DFT results

Compound  Symmetry  System  Functional  Remark  Result
layered hexagonal (held flat) AlN with Sc on 25% of the cation sites  -  clamped to the wurtzite phase's (0001) plane at -3% biaxial strain, one quasi-random Al36Sc12N48 cell  LDA  not checked against measurements  lattice parameter a 3.107 Å; c-axis lattice constant 4.538 Å
gas-phase reaction e + SnHBr2 → SnHBr + Br⁺ + 2e  -  -  ωB97M-V//ωB97X-D3(BJ)  not checked against measurements  thermochemical threshold at 0 K 13.58 eV
Mo adatom on Mo(110), ε_biax = −1.5%  -  -  transition-state theory on r2SCAN+rVV10  not checked against measurements  single-path hopping rate in the most favorable direction at 25 °C 260 s⁻¹; single-path hopping rate in the most favorable direction at 100 °C 25000 s⁻¹; single-path hopping rate in the most favorable direction at 250 °C 4.7e+06 s⁻¹; single-path hopping rate in the most favorable direction at 400 °C 8.4e+07 s⁻¹
unmodified HfO2(001) in the monoclinic phase  -  ordered monolayer of the phosphonic acid C11H25O4P (R-PO(OH)2 → RPO3H* + H*, R = 11-hydroxyundecyl, H* on a surface anion), 2.53 × 10¹⁴ molecules/cm², 2 per cell  BEEF-vdW on rev-vdW-DF2 geometries  this kind of calculation missed its lab check; such changes were mostly too negative; protons moved, so the layer isn't quite the equation's product; includes a rearrangement of the surface  ΔΦ (vacuum level shift, no band bending) -1.38 eV
ZrO2:Ti (6.25 cat%) in the monoclinic P21/c phase  -  polar-phase (001) in-plane lattice, ε∥ = -1%, this phase in its lowest-energy epitaxial orientation, single quasirandom Zr30Ti2O64 supercell  r2SCAN+rVV10  -  average AIM (Bader) charge of Ti 2.35 e; average AIM (Bader) charge of Zr 2.68 e; average AIM (Bader) charge of O -1.33 e
methylated amorphous SiO2 (a model of SiOCH), with 2.8 Si-CH3 and 1.4 OH per nm², carrying the product of O-H* + Ru(dmbd)(CO)3 → O-Ru(CO)3(dmbd·H)*  -  reaction Ru(CO)3(dmbd·H)* + H2 → RuH(CO)3* + dmbd·H2, 1.45 nm² supercell  r2SCAN+rVV10  one patch of a glass that a learned potential made; the slab may have a lower form  transition-state Bader charge of the reacting Ru atom 1.09 e; transition-state Bader charge of the reacting C atom -0.21 e
gas-phase dissociative electron attachment e⁻ + RhCp(CO)(OH2) → RhCp(CO)⁻ + H2O  -  -  PBE0-D3(BJ)//ωB97X-D3(BJ)  not checked against measurements  thermochemical threshold at 0 K -0.78 eV
MgPPd5  P4/mmm, no. 123  -  HSE06  not checked against measurements  (ρ₀λ)_a, constant mean free path 22.1 ×10⁻¹⁶ Ω m²; product of bulk resistivity and electron mean free path for current along c, with constant mean free path 14.8 ×10⁻¹⁶ Ω m²; direction-averaged ρ₀λ product (constant mean free path approximation) 18.9 ×10⁻¹⁶ Ω m²
glassy Ta3N5  -  reaction Ta-N + HF → Ta-F + H-N of one molecule with one Ta-N bond, attack on Ta bonded to 5 N, cleaving one typical 1.91 Å bond to N that links 3 Ta, at 118° and 127° to that bond  r2SCAN+rVV10  this method missed its lab check on reaction energies; a learned potential made the glass; other bonds change too; the search is unsure in glasses with a metal; the molecule splits at another bond first; the attacked bond doesn't fully break  change in Gibbs free energy on reaction at 1 bar per gaseous species and 25 °C 0.28 eV; change in Gibbs free energy on reaction at 1 bar per gaseous species and 400 °C 0.87 eV; change in Gibbs free energy on reaction at 1 bar per gaseous species and 900 °C 1.65 eV
fluorinated silicate glass (SiOF) containing 7 at.% F (Si36F8O68 cell)  -  reaction Si-O + H2 → Si-H + H-O of one molecule with one Si-O bond, for a single 1.62 Å bond selected for its low transition-state energy, attacked Si coordinated by 1 F and 3 O, leaving O by 2 Si, Si–O–Si angle 122°  transition-state theory on r2SCAN+rVV10  not checked against measurements; the glass is a bond-switching model; may be several orders of magnitude too high; no tunnelling or back reaction  lg k at 25 °C (rate constant k in s⁻¹, reactant molecule already beside the bond) -29.0; common logarithm of the rate per bond in s⁻¹ at sorption equilibrium with 1 bar of gas at 25 °C -32.6
clean W(110)  -  reaction Hf(OtBu)4 → Hf(OtBu)3* + OtBu* (Hf(OtBu)4 = tetrakis(tert-butoxo)hafnium), 1.48 nm² supercell  RPBE//r2SCAN+rVV10  not checked against measurements  E(adsorbed products) − E(separated reactants), with the surface annealed 0.74 eV
W(NtBu)2(NMe2)2 adsorbed on amorphous InGaZnO4 with 6.9 OH per nm²  -  coverage 0.43 per nm², intact  ωB97M-V//r2SCAN+rVV10  not checked against measurements; partly dissociated, with a bond stretched by over 18%; one small patch, and a learned potential made the glass; the surface is metastable, as it has a lower form; a bond of the surface opens  energy of adsorption, negative when adsorption is favorable -2.24 eV
one absorbed water molecule (undissociated or split into a hydroxyl pair) in an amorphous oxide with cation ratio In:Ga:Zn = 3:1:1  -  at a site beside a void where it rests at charge 0 as two hydroxyls, with O bonded to In at 2.20 Å, In at 2.21 Å, In at 2.42 Å, and O bonded to Ga at 1.88 Å, In at 2.16 Å, Fermi level at the conduction band minimum, against water vapour  DD-PBE0  a learned potential made the glass; not checked against measurements, and a related check on crystals missed; without dispersion; one site in one model  defect formation energy, q = 0 -1.06 eV
pair of neutral Cr and Ni atoms in vacuum  -  lowest-lying state found, measured from the free-atom dissociation limit  scalar-relativistic ωB97M-V  not checked against measurements  two-body interaction energy at 0.25 Å separation 7345.6 eV; two-body interaction energy at 0.3 Å separation 4725.6 eV; two-body interaction energy at 0.35 Å separation 3211.1 eV; two-body interaction energy at 0.4 Å separation 2281.4 eV; two-body interaction energy at 0.45 Å separation 1605.1 eV; two-body interaction energy at 0.5 Å separation 1118.7 eV
NiSi  Pnma  Ga migration by the vacancy mechanism, on Si's site, paired with a vacancy of Si, axes b < a < c  r²SCAN  not checked against measurements  solute–vacancy binding enthalpy at 0 K (positive when the pair is bound) -0.05 eV
layered hexagonal AlN alloyed with Ca and Hf (12.5% and 12.5% of the cation sublattice, respectively), flat layers imposed  -  no applied stress, one SQS realization with cell contents Al36Ca6Hf6N48  r2SCAN+rVV10  -  average AIM (Bader) charge of Al 2.51 e; average AIM (Bader) charge of Hf 2.35 e; average AIM (Bader) charge of Ca 1.40 e; average AIM (Bader) charge of N -2.35 e
pair of neutral As and Cs atoms in vacuum  -  lowest-lying state found, measured from the free-atom dissociation limit  scalar-relativistic r2SCAN  not checked against measurements  two-body interaction energy at 0.3 Å separation 10593.2 eV; two-body interaction energy at 0.35 Å separation 7199.4 eV; two-body interaction energy at 0.4 Å separation 5005.7 eV; two-body interaction energy at 0.45 Å separation 3524.2 eV; two-body interaction energy at 0.5 Å separation 2567.7 eV; two-body interaction energy at 0.6 Å separation 1465.9 eV
In–F bond scission on electron attachment to gas-phase InF giving In⁻ and neutral F  -  -  ωB97M-V//ωB97X-D3(BJ)  not checked against measurements; an atom's spin-orbit lowering may be too small  thermochemical threshold at 0 K 5.11 eV
alpha-N4Si3  -  Si-site vanadium, Wyckoff position 6c, coordinated by 4 N at an average distance of 1.74 Å  G0W0 from r2SCAN + r2SCAN relaxation energies  less sure for a partly filled d or f shell; the host's gap may be too narrow; not converged with the cell's size; not checked against measurements  charge-state transition level (+/0) referenced to the VBM 1.95 eV
Hf0.5Zr0.5O2 (polar orthorhombic Pca2₁) doped with Gd on 6.25% of the cation sublattice and charge-balanced by vacancies on 1.56% of O sites  -  (001) film, 0% epitaxial strain, one Hf15Zr15Gd2O63 SQS supercell  LDA  not checked against measurements  lattice parameter a 5.213 Å; lattice parameter b 5.015 Å; c-axis lattice constant 5.045 Å
amorphous In-Ga-Zn oxide (In:Ga:Zn = 1:3:6)  -  Zn atom (with a share of the trapped electrons; neighbours O at 1.95, 2.02 and 2.27 Å; nearest metal In at 2.60 Å; 3.53 Å from the defect) at interstitial H (charge -1; as a hydroxyl; nearest metals Zn at 2.4 Å, Zn at 2.5 Å, Zn at 2.6 Å, Ga at 2.6 Å and Zn at 3.0 Å)  HSE06 on r2SCAN geometries  such values missed their lab check; a learned potential made the glass; metals trap two of the electrons, and in HSE06 such forms are almost never as stable as charge +1; includes a lasting rearrangement of the glass; the sign means little, as η is near 1  ⁶⁷Zn NQCC (C_Q) -25.5 MHz; η (EFG) 0.92
added K atom in hydrogenated amorphous silicon carbide with 42% H (SiC:H)  -  charge state +1, EF at midgap, averaged over the lowest-energy site of each cell  HSE06 on r2SCAN geometries  not checked against measurements; the glass is a bond-switching model; the glass settled further in some cells  solution energy relative to a free K atom -1.12 eV
amorphous In-Ga-Zn-O (In:Ga:Zn = 2:1:1)  -  Ga atom (with a share of the trapped electrons; neighbours O at 1.89, 2.01 and 2.06 Å; nearest metal Ga at 2.63 Å; 1.43 Å from the defect) at an O vacancy (charge 0; the missing O was bonded to 2 Ga and 1 Zn; nearest metals Ga at 1.4 Å, Ga at 1.5 Å, Zn at 2.1 Å, Ga at 2.8 Å and Ga at 3.7 Å)  HSE06 ΔSCF on r2SCAN geometries  not checked against measurements; a learned potential made the glass  Ga 2p XPS binding energy shift vs. the mean over Ga atoms in the defect-free film -0.09 eV
gas-phase reaction Hf(NEtMe)4 → Hf(NHMe)(NEtMe)3 + C2H4  -  -  r2SCAN-D4//PBE0-D3(BJ)  not checked against measurements  ΔH^‡(298 K), single step 261.9 kJ/mol
cubic diamond (C)  -  interstitial Al, charge state -1  HSE06  from a small supercell, whose images affect the defect strongly  Al–C distance (4th nearest C atom) 1.88 Å; bond-stretching force constant k between Al and its 4th closest C atom 14.1 eV/Å²; Al–C distance (5th nearest C atom) 1.88 Å; bond-stretching force constant k between Al and its 5th closest C atom 15.0 eV/Å²
an adlayer of PF3 on Ir(111)  -  1.03 nm² cell  harmonic free energies on rev-vdW-DF2  rough, and ignores reactions  equilibrium θ under PF3 (10 Pa, 200 °C) 3.9 per nm²; equilibrium θ under PF3 (10 Pa, 300 °C) 3.9 per nm²; equilibrium θ under PF3 (10 Pa, 400 °C) 3.9 per nm²
amorphous In-Ga-Zn oxide (In:Ga:Zn = 5:1:3)  -  H atom (neighbours In at 1.76 Å (which has 5 O), Ga at 2.04 Å (4 O); nearest O at 2.49 and 2.54 Å) at interstitial H (charge -1; as H on metal; nearest metals In at 1.8 Å, Ga at 2.0 Å, Ga at 2.6 Å, Zn at 2.8 Å and In at 3.4 Å)  HSE06 on r2SCAN geometries  such values missed their lab check, which had only other elements; a learned potential made the glass; usually not the lowest form at this charge  ²H quadrupole coupling constant C_Q 0.065 MHz; η (EFG) 0.21
As3W2  C2/m, no. 12  r2SCAN-relaxed structure, b < c < a  HSE06 + Boltzmann transport with a constant mean free path  the same calculation in r2SCAN missed its lab check  apparent Hall density at T = 295 K based on the magnitude of the average RH 3.75 ×10²² cm⁻³; Hall mobility μH at 295 K per nanometer of mean free path 0.515 cm² V⁻¹ s⁻¹
bare Ru(0001)  -  surface Ru atom (bonded to 9 Ru, and to C of the adsorbate; 0.1 Å above the adsorbate-free surface's top heavy atom; one of 2 alike) beside reacted RuCpEt(CO)2 (split into C8H10ORu (on Ru) and CO (on Ru)), coverage 0.99 per nm²  r2SCAN+rVV10  other products may be lower  min. Ru-Ru bond distance 2.59 Å; longest Ru–Ru bond length 2.80 Å; bond length between surface Ru and adsorbate C 2.11 Å
thermal ALD of NiSi2 on Si-terminated NiSi2(111) from Ni(CH2CHCH2)Cp, then SiH4, then H2  -  doses: 10 Pa for 2 s then 100 Pa for 10 s then 100 Pa for 10 s, with 5 s purges  a mean-field microkinetic model on r2SCAN+rVV10//rev-vdW-DF2 (worse than guessing on published processes)  this model missed its lab check; growth from the precursor alone may be false; the model has no sink for the precursor's carbon, so any that stays limits growth; self-limited growth, off the film's composition; the amount may depend on the film's assumed reach  net Ni deposition per ALD cycle at 300 °C 5.4 atoms/nm²; net Si deposition per ALD cycle at 300 °C 4.0 atoms/nm²
ZrO2:(Ga,F) in the polar Pca2₁ phase, 6.25% cation-site Ga and 3.12% anion-site F  -  stress-free, one SQS (Zr30Ga2O62F2), homogeneous switching, polar layers become spacers and spacers become polar  PBEsol  not checked against measurements  switching barrier Eb 45.8 meV per formula unit; E_reversed − E_initial (dopants fixed in place) 35.4 meV per formula unit; Ps = ΔP/2 along the c axis 46.7 μC/cm2
otherwise H-covered Si(001)-2×1  -  band of the antisymmetric B-H stretch of BH2 bonded to two Si (one mode per cell) at the reacting site after the step B2H6(g) → BH3* + BH3(g) (at the two atoms of one dimer (bare Si and bare Si)), 2.4 nm² cell  PBEsol  not checked against measurements; the product may have lower forms; rough, from few k-points  absolute IR intensity A per cell (E ∥ surface, both directions summed) 42 km/mol